Au$_5$Sn (space group R32), under biaxial strain of +1.5% in the (0001) plane by optB88-vdW (remark: doubtful: the k-mesh, or the interpolation on it, may be too coarse) => N(E) within ~0.2 eV of E$_F$ 0.314 states/eV per atom